Simulation summary

YCo$_{6}$Si$_{6}$ [#191]; r2SCAN; plasma frequency: 3.61 eV; rms Fermi velocity: 4.61 ×10⁵ m/s; resistivity times mean free path: 18.6 ×10⁻¹⁶ Ω m²; lowest plasma frequency: 1.96 eV; highest plasma frequency: 5.60 eV; resistivity times mean free path along best axis: 8.00 ×10⁻¹⁶ Ω m²
Y3In [Immm]; r2SCAN; plasma frequency: 3.13 eV; rms Fermi velocity: 3.60 ×10⁵ m/s; resistivity times mean free path: 19.2 ×10⁻¹⁶ Ω m²; lowest plasma frequency: 2.95 eV; highest plasma frequency: 3.47 eV; resistivity times mean free path along best axis: 16.9 ×10⁻¹⁶ Ω m²
Li$_{2}$ZrP$_{2}$ [#164]; r2SCAN; plasma frequency: 0.68 eV; rms Fermi velocity: 3.12 ×10⁵ m/s; resistivity times mean free path: 370 ×10⁻¹⁶ Ω m²; lowest plasma frequency: 0.36 eV; highest plasma frequency: 0.79 eV; resistivity times mean free path along best axis: 288 ×10⁻¹⁶ Ω m²
V$_{6}$GeP [#200]; r2SCAN; plasma frequency: 3.26 eV; rms Fermi velocity: 2.30 ×10⁵ m/s; resistivity times mean free path: 12.6 ×10⁻¹⁶ Ω m²
Fe$_{2}$Ni$_{6}$Au [#12]; r2SCAN; plasma frequency: 5.59 eV; rms Fermi velocity: 4.34 ×10⁵ m/s; resistivity times mean free path: 10.3 ×10⁻¹⁶ Ω m²; lowest plasma frequency: 5.43 eV; highest plasma frequency: 5.76 eV; resistivity times mean free path along best axis: 9.76 ×10⁻¹⁶ Ω m²
YbMgAu [Pnma]; r2SCAN; plasma frequency: 3.53 eV; rms Fermi velocity: 3.88 ×10⁵ m/s; resistivity times mean free path: 16.5 ×10⁻¹⁶ Ω m²; lowest plasma frequency: 2.95 eV; highest plasma frequency: 4.08 eV; resistivity times mean free path along best axis: 12.4 ×10⁻¹⁶ Ω m²
La$_{2}$Pd$_{4}$Zn$_{5}$ [#69]; r2SCAN; plasma frequency: 3.19 eV; rms Fermi velocity: 4.11 ×10⁵ m/s; resistivity times mean free path: 21.7 ×10⁻¹⁶ Ω m²; lowest plasma frequency: 2.83 eV; highest plasma frequency: 3.56 eV; resistivity times mean free path along best axis: 19.2 ×10⁻¹⁶ Ω m²
PdCu$_{3}$Ga$_{3}$ [#176]; r2SCAN; plasma frequency: 6.36 eV; rms Fermi velocity: 9.53 ×10⁵ m/s; resistivity times mean free path: 11.9 ×10⁻¹⁶ Ω m²; lowest plasma frequency: 5.67 eV; highest plasma frequency: 7.54 eV; resistivity times mean free path along best axis: 8.75 ×10⁻¹⁶ Ω m²
Rh$_{4}$SbAs$_{3}$ [#6]; r2SCAN; plasma frequency: 2.88 eV; rms Fermi velocity: 3.42 ×10⁵ m/s; resistivity times mean free path: 23.4 ×10⁻¹⁶ Ω m²; lowest plasma frequency: 2.49 eV; highest plasma frequency: 3.14 eV; resistivity times mean free path along best axis: 20.5 ×10⁻¹⁶ Ω m²
Nb$_{6}$W$_{5}$Mn [#71]; r2SCAN; plasma frequency: 4.69 eV; rms Fermi velocity: 4.84 ×10⁵ m/s; resistivity times mean free path: 11.9 ×10⁻¹⁶ Ω m²; lowest plasma frequency: 3.43 eV; highest plasma frequency: 5.80 eV; resistivity times mean free path along best axis: 8.25 ×10⁻¹⁶ Ω m²
NdGeSi [#74]; r2SCAN; plasma frequency: 5.09 eV; rms Fermi velocity: 7.93 ×10⁵ m/s; resistivity times mean free path: 15.8 ×10⁻¹⁶ Ω m²; lowest plasma frequency: 4.01 eV; highest plasma frequency: 6.18 eV; resistivity times mean free path along best axis: 11.8 ×10⁻¹⁶ Ω m²
Sr$_{2}$CaLaS$_{4}$ [#10]; r2SCAN+rVV10; plasma frequency: 3.28 eV; rms Fermi velocity: 6.52 ×10⁵ m/s; resistivity times mean free path: 29.9 ×10⁻¹⁶ Ω m²; lowest plasma frequency: 3.04 eV; highest plasma frequency: 3.44 eV; resistivity times mean free path along best axis: 27.7 ×10⁻¹⁶ Ω m²